DFT results

Calculations on the titanium self-interstitial in Mg₄TiN₄ (P1̄) with DD-RSH-CAM yield a charge-state transition level (+3/+4) referenced to the VBM of 1.39 eV, a charge-state transition level (+3/+4) under the CBM of 1.86 eV, a charge-state transition level (+2/+3) referenced to the VBM of 2.38 eV and a charge-state transition level (+2/+3) under the CBM of 0.87 eV.
With r²SCAN, we obtain for Li₂SrIrF₈ (P1̄) an Ir spin moment magnitude (with SOC) of 0.31 Bohr magnetons.
Calculations on I4/mmm Bi2O2Te(103) on P-3m1 BaMg2P2(0001) with r2SCAN+rVV10 with HSE06 band edges yield a conduction-band edge of Bi₂O₂Te above that of BaMg₂P₂ of -1.45 eV.
With r²SCAN, we obtain for Ti₈Pt₃Ag (P4/mmm) an electron count per formula unit in the interstitial region of 0.75.
With r²SCAN, we obtain for HfMnGe (P4/nmm) a logarithmic volume derivative of the magnetic moment of 2.46 and a bulk modulus of elasticity of 74.8 GPa.
Calculations on KSrVCl6 (P-31c) with r2SCAN + spin-orbit coupling yield a MAE per unit volume of -0.10 MJ/m³ and a magnetic anisotropy energy (MAE) of -0.16 meV per magnetic atom.
Calculations on interstitial As in Sr3Al2As4 (C2/c) (in the growth that favours it most) with r2SCAN+rVV10 with HSE06 band edges yield a formation energy (EF = Eg/2) of 1.02 eV.
Calculations on VNi₁₄Al (P4/mmm) with r2SCAN + spin-orbit coupling yield a MAE per unit volume of 0.59 MJ/m³, a magnetic anisotropy energy (MAE) of 0.049 meV per magnetic atom, an anisotropy field of 3.4 T, a magnetic hardness parameter √(K/(μ₀M_s²)) of 1.96 and a theoretical maximum energy product of 38 kJ/m³.
With r2SCAN+rVV10, we obtain for TaN-ended Ta₂N(1̄21̄1) (ε-Fe2N structure) with a Zn(0001) overlayer a metal–substrate work of adhesion Wa (not exceeding 2σ_metal) of 1.41 J m⁻².
Calculations on Nb on Hf's site in pyrochlore La2Hf2O7 (Fd-3m) with r2SCAN with HSE06 band edges yield a zero-phonon transition energy for hole capture by the q = 0 defect of 4.33 eV, a Franck–Condon shift for hole capture at charge 0 of 1.11 eV, a mean phonon energy ħω for hole capture at q = 0 of 68 meV, a S (Huang–Rhys, lower bound) for h⁺ capture at q = 0 of 16.3, a classical barrier ΔEb for non-radiative hole capture in the 0 charge state of 2.34 eV and an emission peak energy for radiative hole capture in charge state 0 of 3.22 eV.
Calculations on Y₂IrAl (P2₁/m) with r²SCAN yield a Vzz(Ir) of -34.0 ×10²¹ V/m², a (Vxx − Vyy)/Vzz at the Ir site of 0.40, an unsigned quadrupole coupling constant (QCC) of Ir of 671 MHz and a highest Ir NQR frequency of 344 MHz.
With r2SCAN with HSE06's shift, we obtain for a-As₁₆Ge₅₀Se₃₄ (remark: a learned potential made the glass; this method failed a lab check: Tauc gap, between like materials) a calculated Eg (Tauc) of 0.532 eV.
Calculations on ordered Ba₁.₅Ca₀.₅Ge (Ibam) with HSE06 + spin-orbit coupling yield a thermoelectric power of the undoped crystal parallel to the b axis at 300 K of -28 uV/K and a thermoelectric power of the undoped crystal parallel to the b axis at 900 K of 20 uV/K.
Calculations on niobium(IV) diphosphate (NbP₂O₇) (P2₁) with r²SCAN yield a root mean square displacement (RMSD) of Nb along the crystallographic a axis at 298 K of 0.066 Å, a b-axis RMS displacement of Nb at 298 K of 0.072 Å, a root mean square atomic displacement (Nb, ∥ c, 298 K) of 0.074 Å, a root mean square displacement (RMSD) of P along the crystallographic a axis at 298 K of 0.076 Å, a b-axis RMS displacement of P at 298 K of 0.082 Å and a root mean square atomic displacement (P, ∥ c, 298 K) of 0.084 Å.
Calculations on CaScAsO (Pmma) with r2SCAN shifted to the HSE06 gap yield a threshold energy for direct absorption of 10 per micrometer of 2.41 eV.
With r2SCAN+rVV10, we obtain for the NbAs(001)/LiZnP(110) interface (remark: this method failed a lab check: work of separation) an interfacial work of separation of 0.67 J m⁻².